First-principles data

MgAg8In2 (C2/m, No. 12), (110)-oriented surface, film thickness 8.1 Å; LDA; N(E) within ~0.2 eV of EF: 0.311 states/eV per atom